DFT results

amorphous InGaZnO4 (cooled at 270 K/ps), In atom (bonded to 6 O; 2.37 Å from the defect) at an O vacancy (charge 0; the missing O was bonded to 1 In, 1 Ga and 2 Zn; nearest metals Zn at 1.7 Å, Zn at 1.7 Å, Ga at 1.7 Å, In at 2.4 Å and In at 3.4 Å) by LAK on r2SCAN geometries (remark: such values missed their lab check, which had only other elements; a learned potential made the glass; includes a lasting rearrangement of the glass) -> QCC C_Q for In-115 -250 MHz